r2SCAN+rVV10 predicts that C14H12F2MnO6 [P21/c, No. 14] has a largest spin moment within a sphere of 4.19 μB, a mean spin splitting in the top 1 eV of filled states of 0.005 eV and a mean spin splitting in the bottom 1 eV of empty states of 0.010 eV.
r2SCAN predicts that SrMg2CoGa [P4/mmm, No. 123] has a largest spin moment within a sphere of 1.16 μB.